First-principles data

r2SCAN+D3(BJ)+SOC predicts that a (100) slab of strontium calcium antimonide SrCaSb (No. 139) (thickness t = 9.7 Å) (remark: doubtful: it includes the strain energy of another functional's geometry) has a specific surface energy of 0.79 J/m2.
r2SCAN gives the intermetallic Ta₂PtAl₃(101̄0) surface (No. 194) (thickness t = 8.9 Å) a specific surface energy of 2.15 J/m2.
LDA gives the intermetallic Sc₅AuCu₄(101) surface (No. 123) (thickness t = 12.7 Å) (remark: doubtful: it includes the strain energy of another functional's geometry) a specific surface energy of 1.77 J/m2.
r2SCAN+SOC predicts that a (001) slab of tantalum aluminum oxide Ta₂AlO₆ (No. 136) (thickness t = 4.5 Å) (remark: doubtful: it includes the strain energy of another functional's geometry) has a specific surface energy of 2.87 J/m2.
PBEsol predicts that the ordered GaP₀.₆As₀.₄(100) surface (No. 5) (thickness t = 8.7 Å) has a specific surface energy of 1.12 J/m2.
SevenNet-l3i5 (machine-learned potential) gives the scandium(III) telluride(010) surface (No. 11) (thickness t = 8.1 Å) a specific surface energy of 0.51 J/m2.
PET-MAD-S 1.6 (machine-learned potential) predicts that the intermetallic W₂Mo₅(001) surface (No. 139) (thickness t = 11.0 Å) has a specific surface energy of 3.49 J/m2.
MACE-MPA-0 (machine-learned potential) predicts that the In₃NP₂(110) surface (No. 36) (thickness t = 11.5 Å) has a specific surface energy of 0.51 J/m2.
LDA predicts that a (010) slab of titanium tungsten nickel silicide TiWNi₂Si₂ (No. 11) (thickness t = 7.2 Å) (remark: doubtful: it includes the strain energy of another functional's geometry) has a specific surface energy of 3.01 J/m2.
HSE06 gives a (010) slab of palladium nickel germanide PdNi₂Ge₂ (No. 6) (thickness t = 5.5 Å) (remark: doubtful: it includes the strain energy of another functional's geometry) a specific surface energy of 1.51 J/m2.
LDA predicts that the intermetallic ZrTiCu(100) surface (No. 129) (thickness t = 7.6 Å) (remark: doubtful: it includes the strain energy of another functional's geometry) has a specific surface energy of 2.28 J/m2.
rev-vdW-DF2 predicts that the ScGeSe(100) surface (No. 129) (thickness t = 11.0 Å) (remark: doubtful: it includes the strain energy of another functional's geometry) has a specific surface energy of 1.20 J/m2.
HSE06 gives the Sr₂ScO₃F(100) surface (No. 129) (thickness t = 4.0 Å) a specific surface energy of 0.73 J/m2.
r2SCAN gives the intermetallic MgNi₂In₄(101̄1) surface (No. 166) (thickness t = 11.1 Å) a specific surface energy of 0.90 J/m2.
PBEsol gives the scandium niobate(010) surface (No. 15) (thickness t = 15.7 Å) (remark: doubtful: the cells may differ in a second way, such as a distortion that only some of them made, so their differences needn't come from the stated change) a specific surface energy of 1.15 J/m2.
r2SCAN predicts that a (112̄0) slab of strontium magnesium zinc silicide SrMgZn₂Si₂ (No. 164) (thickness t = 6.3 Å) has a specific surface energy of 0.92 J/m2.